Simulation summary

formula & symmetry & system & method & remark & result & experiment \\
\hline
Nb5S4 & I4/m & P substituting for S, 1 in 12 & HSE06 hybrid DFT & - & substitution energy 0.05 eV & - \\
Mo2PtC & P-3m1 & - & PET-OMAD-S (machine-learned potential) & - & bulk modulus 269 GPa & - \\
molybdenum mononitride (MoN) & P6$_{3}$/mmc & $\mathrm{Zn_{Mo}}$ center (site 1 of 2), 25% Zn substitution & HSE06 hybrid DFT & - & density of states within about 0.4 eV of the Fermi level 0.200 states/eV per atom & - \\
La$_{4}$PtNi$_{2}$Pd & Pmm2 & - & r2SCAN meta-GGA & - & mean distance from Ni to its 9 nearest neighbours 3.021 Å & - \\
L12 TiRh$_{3}$ & - & $\mathrm{Y_{Rh}}$ center, 1 out of 24 & DFT-LDA & - & density of states within about 0.4 eV of the Fermi level 0.871 states/eV per atom & - \\
(10$\bar{1}$0) Zr$_{3}$RuZn$_{2}$ surface & P$\bar{3}$m1 & d$_{slab}$ = 15.9 Å & r²SCAN+SOC & - & work function 3.76 eV & - \\
Ge3Si & Pmmn & neutral Ge vacancy (next to 3 Ge and 1 Si), 32-atom cell, Si-rich & r2SCAN meta-GGA & - & defect formation energy 3.37 eV & - \\
PtNi$_{2}$ & I4$_{1}$/amd & - & r2SCAN meta-GGA & doubtful & volume 12.3 Å³ per atom & - \\
Mo$_{2}$STe$_{3}$ & C2/m & - & HSE06 hybrid DFT & - & calculated smallest direct gap 1.401 eV & - \\
(010) AuSn$_{3}$Sb surface & P2$_{1}$/c & d$_{slab}$ = 6.7 Å & rev-vdW-DF2 & - & density of states within about 0.2 eV of the Fermi level 0.375 states/eV per atom & - \\
La$_{4}$Ni$_{3}$Sb$_{8}$ & P$\bar{4}$m2 & $\mathrm{v_{La}}^{0}$ center (13-fold site), 30-atom supercell & r2SCAN meta-GGA & - & mean outward shift of the defect site's first shell of neighbours 0.008 Å; largest shift of a host atom 0.363 Å & - \\
ScCr$_{2}$W$_{3}$ & Cm & - & PET-OMat-S (machine-learned potential) & - & transverse speed of sound in a polycrystal 2.466 km/s; elastic Debye temperature 332.3 K & - \\
PtSeTe & P3m1 & - & DFT (PBEsol) & - & energy of formation -0.41 eV per atom & - \\
RbBa2BiO5 & Immm & - & HSE06 hybrid DFT & - & lattice constant a 4.294 Å; lattice constant b 6.558 Å; lattice constant c 12.09 Å; density 6.331 g/cm³; mean distance to the nearest neighbour 2.337 Å; mean distance from Rb to its 10 nearest neighbours 3.249 Å & - \\
HfNb$_{2}$VN$_{4}$ & P3m1 & $\mathrm{Va_{Nb}}^{0}$ center (site 1 of 2), 32-atom supercell & r2SCAN meta-GGA & - & mean outward shift of the defect site's first shell of neighbours 0.053 Å; largest shift of a host atom 0.081 Å & - \\
Hf$_{3}$Co$_{2}$Au$_{3}$ & P$\bar{6}$2m & - & PBEsol+DMFT & - & largest lasting moment of a d shell in the paramagnet 0.103 μB; largest instantaneous moment of a d shell 1.405 μB; mass enhancement of the quasiparticles 1.136 & - \\
Cs$_{2}$AuAs & Cmcm & - & DFT-LDA & doubtful & mean electron mass 0.34 electron masses & - \\
AlGeTe$_{3}$ & P$\bar{3}$1m & isolated sheet, 2-layer slab & r²SCAN+D3(BJ) & - & electron affinity 4.01 eV & - \\
CsCl-type iron monosilicide & - & $\mathrm{Bi_{Si}}$ center, 1 out of 16 & DFT (PBEsol) & - & substitution energy 5.85 eV & - \\
(100) Lu$_{2}$Ni$_{2}$In surface & P4/mbm & d$_{slab}$ = 10.8 Å & optB88-vdW & - & work function 3.30 eV & - \\
(11$\bar{2}$0) Au$_{2}$SnSb surface & R$\bar{3}$m & d$_{slab}$ = 8.1 Å & DFT-LDA & - & calculated band gap 0.00 eV & - \\
MgCd$_{3}$S$_{2}$Se$_{2}$ & Amm2 & $\mathrm{Sb_{Se}}$ center, 1 out of 8 & HSE06 hybrid DFT & doubtful & calculated widest gap near the Fermi level 1.068 eV; net spin moment of the cell 0.000 μB; largest spin moment on one atom 0.000 μB & - \\
(001) Sr$_{2}$Pb surface & Pnma & d$_{slab}$ = 5.0 Å & HISS+SOC & doubtful: the gap is so narrow that the bands may be crossed or inverted & calculated band gap 0.12 eV & - \\
HfZr$_{3}$N$_{2}$ & Cmmm & $\mathrm{Nb_{Hf}}$ center, 1 out of 4 & r2SCAN meta-GGA & - & lattice constant a 7.551 Å; lattice constant b 7.662 Å; lattice constant c 6.561 Å; mean distance from the doped site to its 3 nearest neighbours 2.217 Å; change in volume per atom -0.813 % & - \\
Ga$_{4}$BAs$_{5}$ & R3m & - & r2SCAN meta-GGA & - & lattice constant a 3.894 Å; lattice constant c 47.87 Å & - \\
Zr$_{4}$Ti$_{2}$Ni$_{9}$ & Cm & - & HSE06 hybrid DFT & doubtful: it includes the strain energy of another functional's geometry & energy of formation -0.26 eV per atom & - \\
WRh & Pmma & - & rev-vdW-DF2 & - & density of states within about 0.2 eV of the Fermi level 0.720 states/eV per atom; mean Fermi velocity 5.285 10⁵ m/s & - \\
AgAlS2 & Pna21 & - & B3PW91 & - & calculated widest gap near the Fermi level 3.650 eV; calculated gap between filled and empty levels 3.650 eV & AgAlS2 (chalcopyrite, I-42d): band gap 3.13 eV \\
(101) Sc$_{3}$Cu$_{2}$Al surface & P4/mmm & d$_{slab}$ = 9.2 Å & WC & - & calculated band gap 0.00 eV & - \\
La$_{2}$Zn$_{2}$AsSbO$_{2}$ & P4mm & $\mathrm{Al_{Zn}}$ center, 1 out of 8 & r2SCAN meta-GGA & doubtful & substitution energy 0.53 eV & - \\
In$_{3}$AlP$_{3}$As & Cm & $\mathrm{In_{Al}}^{0}$ center (next to 3 As and 1 P), relative to the pure elements, supercell of 32 atoms & r2SCAN meta-GGA & - & defect formation energy 0.67 eV & - \\
MgHgS$_{2}$ & Cm & - & MACE-MPA-0 (machine-learned potential) & - & bulk modulus 52 GPa & - \\